First-principles data

HSE06 (partly with r²SCAN force constants) + T-matrix and Boltzmann transport predicts that Te on a lattice site in cubic diamond (carbon) (+2 charge state, 1 × 10²⁰ defects per cm³, excluding phonon scattering by free carriers) (remark: the same calculation in r2SCAN missed its lab check on dopants that give free carriers; from a small supercell, whose images affect the defect strongly) has a lattice thermal conductivity at 200 K of 662 W/(m K), a lattice thermal conductivity at 400 K of 475 W/(m K) and a lattice thermal conductivity at 600 K of 438 W/(m K). PBEsol (partly with r²SCAN force constants) + T-matrix and Boltzmann transport predicts that K on Si's site in 3C-SiC in F-43m (charge +1, 2 unpaired electrons, no free-carrier scattering, 1e20 defects/cm³) (remark: the same calculation in r2SCAN missed its lab check on dopants that give free carriers; the defect's scattering is probably a little low; leaves out scattering by the defect's spin or reorientation; may not be converged in the phonon mesh) has a lattice thermal conductivity at 200 K of 223 W/(m K), a lattice thermal conductivity at 400 K of 139 W/(m K) and a lattice thermal conductivity at 600 K of 103 W/(m K). HSE06 (partly with r²SCAN force constants) + T-matrix and Boltzmann transport predicts that substitutional H on the N site in beta-silicon nitride in P6<sub>3</sub>/m, no. 176 (N 2c site on the threefold axis, +2 charge state, free-carrier scattering neglected, defect concentration 1 × 10²⁰ cm⁻³, directionally averaged) (remark: the same calculation in r2SCAN missed its lab check on dopants that give free carriers; the defect's scattering is probably a little low; this method makes the pure crystal's conductivity far too high; rough, as a distortion around the defect is nearly unstable) has a lattice thermal conductivity at 200 K of 135 W/(m K), a lattice thermal conductivity at 400 K of 73.3 W/(m K) and a lattice thermal conductivity at 600 K of 51.9 W/(m K). PBEsol (partly with r²SCAN force constants) + T-matrix and Boltzmann transport gives substitutional Y on the Ga site in beta-gallium oxide (octahedral Ga position, charge q = 0, defect density 1e20 cm⁻³, isotropic average) (remark: the same calculation in r2SCAN missed its lab check) a lattice thermal conductivity at 200 K of 21.1 W/(m K), a lattice thermal conductivity at 400 K of 10.4 W/(m K) and a lattice thermal conductivity at 600 K of 7.06 W/(m K). PBEsol (partly with r²SCAN force constants) + T-matrix and Boltzmann transport predicts that substitutional As on the Sb site in AlSb (aluminum antimonide) (N<sub>defect</sub> = 1E+20 cm-3, zero defect charge) (remark: the same calculation in r2SCAN missed its lab check) has a lattice thermal conductivity at 200 K of 47.0 W/(m K), a lattice thermal conductivity at 400 K of 22.8 W/(m K) and a lattice thermal conductivity at 600 K of 14.5 W/(m K). HSE06 (partly with r²SCAN force constants) + T-matrix and Boltzmann transport gives As on Zn's site in ZnInGaO4 in R3m (ordered model, charge +3, no free-carrier scattering, 1e20 defects/cm³, averaged over directions) (remark: the same calculation in r2SCAN missed its lab check on dopants that give free carriers; the defect's scattering is probably a little low; the real, disordered material conducts heat much less well) a lattice thermal conductivity at 200 K of 26.2 W/(m K), a lattice thermal conductivity at 400 K of 13.1 W/(m K) and a lattice thermal conductivity at 600 K of 8.90 W/(m K). r²SCAN + T-matrix and Boltzmann transport gives F in an interstitial position in cubic boron arsenide in F-43m, no. 216 (-1 charge state, 1 × 10²⁰ defects per cm³, excluding phonon scattering by free carriers) (remark: this method missed its lab check on dopants that give free carriers) a lattice thermal conductivity at 200 K of 369 W/(m K), a lattice thermal conductivity at 400 K of 240 W/(m K) and a lattice thermal conductivity at 600 K of 180 W/(m K). r²SCAN + T-matrix and Boltzmann transport predicts that P in an interstitial position in BN (boron nitride) in F-43m, no. 216 (+3 charge state, 1 × 10²⁰ defects per cm³, excluding phonon scattering by free carriers) (remark: this method missed its lab check on dopants that give free carriers; the defect's scattering is probably a little low) has a lattice thermal conductivity at 200 K of 526 W/(m K), a lattice thermal conductivity at 400 K of 233 W/(m K) and a lattice thermal conductivity at 600 K of 193 W/(m K). HSE06 (partly with r²SCAN force constants) + T-matrix and Boltzmann transport predicts that Hf on Ga's site in zinc-blende GaAs in F-43m (charge +1, no free-carrier scattering, 1e20 defects/cm³) (remark: the same calculation in r2SCAN missed its lab check on dopants that give free carriers; the defect's scattering is probably a little low; from a small supercell, whose images affect the defect strongly) has a lattice thermal conductivity at 200 K of 31.3 W/(m K), a lattice thermal conductivity at 400 K of 18.5 W/(m K) and a lattice thermal conductivity at 600 K of 13.2 W/(m K). PBEsol (partly with r²SCAN force constants) + T-matrix and Boltzmann transport gives Al on In's site in bixbyite In2O3 in Ia-3 (S6-symmetric In site, neutral, 1e20 defects/cm³) (remark: the same calculation in r2SCAN missed its lab check) a lattice thermal conductivity at 200 K of 20.1 W/(m K), a lattice thermal conductivity at 400 K of 8.83 W/(m K) and a lattice thermal conductivity at 600 K of 5.92 W/(m K). HSE06 (partly with r²SCAN force constants) + T-matrix and Boltzmann transport gives Si on As's site in zinc-blende InAs in F-43m (charge -1, no free-carrier scattering, 1e20 defects/cm³) (remark: the same calculation in r2SCAN missed its lab check on dopants that give free carriers; the defect's scattering is probably a little low) a lattice thermal conductivity at 200 K of 36.6 W/(m K), a lattice thermal conductivity at 400 K of 17.1 W/(m K) and a lattice thermal conductivity at 600 K of 10.7 W/(m K). HSE06 (partly with r²SCAN force constants) + T-matrix and Boltzmann transport predicts that Sn on a lattice site in Si (silicon) (N<sub>defect</sub> = 1E+20 cm-3, zero defect charge) (remark: the same calculation in r2SCAN missed its lab check) has a lattice thermal conductivity at 200 K of 111 W/(m K), a lattice thermal conductivity at 400 K of 62.8 W/(m K) and a lattice thermal conductivity at 600 K of 44.8 W/(m K). HSE06 (partly with r²SCAN force constants) + T-matrix and Boltzmann transport gives substitutional B on the In site in InP (indium phosphide) (N<sub>defect</sub> = 1E+20 cm-3, zero defect charge) (remark: the same calculation in r2SCAN missed its lab check) a lattice thermal conductivity at 200 K of 39.1 W/(m K), a lattice thermal conductivity at 400 K of 23.1 W/(m K) and a lattice thermal conductivity at 600 K of 16.5 W/(m K). r²SCAN + T-matrix and Boltzmann transport predicts that substitutional Hf on the B site in zinc-blende boron phosphide in F-43m, no. 216 (q = +1, Hf relaxed off-site, no electron–phonon scattering, defect density 1e20 cm⁻³) (remark: this method missed its lab check on dopants that give free carriers) has a lattice thermal conductivity at 200 K of 131 W/(m K), a lattice thermal conductivity at 400 K of 81.0 W/(m K) and a lattice thermal conductivity at 600 K of 63.9 W/(m K). PBEsol (partly with r²SCAN force constants) + T-matrix and Boltzmann transport gives N in an interstitial position in zinc-blende Ge<sub>0.5</sub>Si<sub>0.5</sub> (ordered cell, defect charge -1, defect density 1e20 cm⁻³, scattering by free carriers not included) (remark: the same calculation in r2SCAN missed its lab check on dopants that give free carriers; from a small supercell, whose images affect the defect strongly; the real, disordered material conducts heat much less well) a lattice thermal conductivity at 200 K of 54.5 W/(m K), a lattice thermal conductivity at 400 K of 31.7 W/(m K) and a lattice thermal conductivity at 600 K of 23.5 W/(m K). HSE06 (partly with r²SCAN force constants) + T-matrix and Boltzmann transport predicts that substitutional Sb on the Al site in AlAs (aluminum arsenide) (N<sub>defect</sub> = 1E+20 cm-3, zero defect charge) (remark: the same calculation in r2SCAN missed its lab check; from a small supercell, whose images affect the defect strongly; the force constants are rough) has a lattice thermal conductivity at 200 K of 28.0 W/(m K), a lattice thermal conductivity at 400 K of 19.0 W/(m K) and a lattice thermal conductivity at 600 K of 14.7 W/(m K). PBEsol (partly with r²SCAN force constants) + T-matrix and Boltzmann transport predicts that Ti on Ga's site in zinc-blende GaP in F-43m (charge +1, no free-carrier scattering, 1e20 defects/cm³) (remark: the same calculation in r2SCAN missed its lab check on dopants that give free carriers; the defect's scattering is probably a little low; from a small supercell, whose images affect the defect strongly) has a lattice thermal conductivity at 200 K of 58.1 W/(m K), a lattice thermal conductivity at 400 K of 32.5 W/(m K) and a lattice thermal conductivity at 600 K of 23.0 W/(m K). HSE06 (partly with r²SCAN force constants) + T-matrix and Boltzmann transport predicts that Cu in an interstitial position in corundum (alumina) (charge state +1, free-carrier scattering neglected, defect concentration 1 × 10²⁰ cm⁻³, directionally averaged) (remark: the same calculation in r2SCAN missed its lab check on dopants that give free carriers; the defect's scattering is probably a little low) has a lattice thermal conductivity at 200 K of 45.9 W/(m K), a lattice thermal conductivity at 400 K of 21.1 W/(m K) and a lattice thermal conductivity at 600 K of 14.4 W/(m K). PBEsol (partly with r²SCAN force constants) + T-matrix and Boltzmann transport predicts that substitutional Ba on the Ga site in GaN (gallium nitride) (charge state -1, free-carrier scattering neglected, defect concentration 1 × 10²⁰ cm⁻³, directionally averaged) (remark: the same calculation in r2SCAN missed its lab check on dopants that give free carriers; the defect's scattering is probably a little low; from a small supercell, whose images affect the defect strongly) has a lattice thermal conductivity at 200 K of 103 W/(m K), a lattice thermal conductivity at 400 K of 64.2 W/(m K) and a lattice thermal conductivity at 600 K of 48.5 W/(m K). HSE06 (partly with r²SCAN force constants) + T-matrix and Boltzmann transport predicts that the O vacancy in baddeleyite-type hafnium oxide (fourfold-coordinated O site, neutral, defect concentration 1×10²⁰ cm⁻³, directionally averaged) (remark: the same calculation in r2SCAN missed its lab check; the host's anharmonic force constants fit less well than usual; a lower structure may have been missed; this charge state may not be the stable one) has a lattice thermal conductivity at 200 K of 19.6 W/(m K), a lattice thermal conductivity at 400 K of 9.13 W/(m K) and a lattice thermal conductivity at 600 K of 6.17 W/(m K). r²SCAN + T-matrix and Boltzmann transport predicts that substitutional Sb on the Mg site in MgO (magnesium oxide) (+3 charge state, 1 × 10²⁰ defects per cm³, excluding phonon scattering by free carriers) (remark: this method missed its lab check on dopants that give free carriers; the defect's scattering is probably a little low) has a lattice thermal conductivity at 200 K of 50.6 W/(m K), a lattice thermal conductivity at 400 K of 28.5 W/(m K) and a lattice thermal conductivity at 600 K of 19.5 W/(m K). r²SCAN + T-matrix and Boltzmann transport predicts that substitutional C on the N site in AlN (aluminum nitride) (neutral defect, S = 1/2, concentration 1 × 10²⁰ cm⁻³, directionally averaged) (remark: this method missed its lab check; leaves out scattering by the defect's spin or reorientation) has a lattice thermal conductivity at 200 K of 169 W/(m K), a lattice thermal conductivity at 400 K of 102 W/(m K) and a lattice thermal conductivity at 600 K of 73.8 W/(m K).